## orthorhombic FeCoNi2 (space group Cmmm, no. 65)
r2SCAN results
principal EFG component Vzz at the Ni site: -0.82 ×10²¹ V/m²
asymmetry parameter η of the Ni EFG tensor: 0.55
absolute value of eQV_zz/h at the nickel nucleus: 3.20 MHz
highest pure quadrupole resonance frequency of nickel: 1.68 MHz

## Sc2Ir5SiB2 (space group P4/mbm)
r2SCAN results
remark: metallic, and in good metals electrons carry most of the heat
B/G: 1.96
vl: 5.66 km s⁻¹
transverse elastic wave velocity vt: 3.12 km s⁻¹
Debye sound velocity vD: 3.47 km s⁻¹
Debye characteristic temperature: 439 K
κph,min: 1.2 W/(m·K)

## tetragonal MgMnAu2 (space group P4/mmm, no. 123)
r2SCAN results
ħω_p (intraband, unscreened): 7.46 eV
lowest principal unscreened plasma frequency: 7.34 eV
localised surface plasmon Q factor (−ε1/ε2) for 633 nm light: 0.85
solar-weighted absorptance of an optically thick sample: 24 %
fraction of daylight transmitted by a 10-nm-thick film: 29 %
bandwidth of hyperbolic dispersion: 0.00 eV

## monoclinic LaEuI4 (space group C2/c, no. 15)
r2SCAN+rVV10 results
ΔE to next VB (same spin): 0.00 eV